Computed values

Compound, Space group, System, Method, Result
AlAuMg, "P4/nmm, No. 129", (110) surface, r²SCAN, surface formation energy 0.87 J/m²
Mg4B6O13, "I-43m, No. 217", -, DD-r2SCANH, "DD-r²SCANH direct–fundamental gap difference E_g,dir − E_g 0.22 eV"